First-principles data

Q: What does r²SCAN give for Ni2Rh (space group C2/c)?
A: The volume is 11.8 A^3/atom.

Task: estimate the r²SCAN result for Pt2YBa3O9 (space group P-3m1).
Answer: volume 14.2 A^3/atom

Task: estimate the r²SCAN+rVV10 result for UCsH2Br8 (space group P-1).
Answer: volume 31.0 A^3/atom

Q: What does r²SCAN give for Pt6Cu5B (space group Immm)?
A: The volume is 13.0 A^3/atom.